Calculated properties

| formula | case | theory | remark | dissociation energy at 0 K [eV] |
|---|---|---|---|---|
| GaF⁺ + I dissociation pathway of isolated GaFI⁺ | - | ωB97M-V//ωB97X-D3(BJ) | not checked against measurements | 3.10 |
| the gas-phase dissociation MoCp(allyl)(CO)2⁻ (rearranged) → MoCp(CO)2 + allyl⁻ | - | ωB97M-V//ωB97X-D3(BJ) | not checked against measurements | 3.13 |
| gas-phase dissociation AlMe(NMe2)2⁺ → AlMe(NMe2) + NMe2⁺ | - | ωB97M-V//ωB97X-D3(BJ) | not checked against measurements; a ground state's spin is unsure; the ion is taken intact, though it has a lower isomer | 5.29 |
| gas-phase dissociation Ge(NHMe)(NEtMe)⁺ → Ge(NHMe) + NEtMe⁺ (rearranged) | - | ωB97M-V//ωB97X-D3(BJ) | not checked against measurements | 0.74 |
| H⁻ formation from gas-phase SiHFCl⁻ by neutral loss of SiFCl | - | ωB97M-V//ωB97X-D3(BJ) | not checked against measurements | 3.10 |
| the gas-phase dissociation CoCl(tmeda)⁺ → CoCl⁺ + tmeda | tmeda: tetramethylethylenediamine | ωB97M-V//ωB97X-D3(BJ) | not checked against measurements | 5.39 |
| gas-phase fragmentation of the PbH2⁻ anion to PbH⁻ and atomic hydrogen | - | ωB97M-V//ωB97X-D3(BJ) | not checked against measurements | 2.37 |
| gas-phase release of a singly charged iodine cation from SiClBrI⁺ to form SiClBr | - | ωB97M-V//ωB97X-D3(BJ) | not checked against measurements | 4.06 |
| the gas-phase dissociation RuF5⁻ → RuF4⁻ + F | - | ωB97M-V//ωB97X-D3(BJ) | not checked against measurements; a ground state's spin is unsure | 2.71 |
| gas-phase dissociation TaCl(NMe2)⁺ → Ta(NMe2)⁺ + Cl | - | ωB97M-V//ωB97X-D3(BJ) | not checked against measurements; a ground state's spin is unsure | 5.00 |
| gas-phase dissociation TaCl4(OSiMe3)⁻ → TaCl3(OSiMe3) + Cl⁻ | - | ωB97M-V//ωB97X-D3(BJ) | not checked against measurements | 2.59 |
| gas-phase dissociation Sn(SiMe3)Cl3⁻ → Sn(SiMe3)Cl2 + Cl⁻ | - | ωB97M-V//ωB97X-D3(BJ) | not checked against measurements | 1.72 |
| the gas-phase dissociation AlF3(PMe3)⁻ (in loosely held pieces) → AlF3⁻ + PMe3 | - | ωB97M-V//ωB97X-D3(BJ) | not checked against measurements; the ion is at best metastable; a dipole-bound anion wouldn't show in this basis | 0.29 |
| gas-phase fragmentation [SeI4]⁺ (rearranged structure) → I⁺ + SeI3 | - | ωB97M-V//ωB97X-D3(BJ) | not checked against measurements | 3.32 |
| gas-phase dissociation SnCl4(NCMe)⁻ (in loosely held pieces) → SnCl3(NCMe) + Cl⁻ | NCMe: acetonitrile | ωB97M-V//ωB97X-D3(BJ) | not checked against measurements | 2.47 |
| the gas-phase dissociation AlMe2(NHMe)⁺ → AlMe2⁺ + NHMe | - | ωB97M-V//ωB97X-D3(BJ) | not checked against measurements | 2.21 |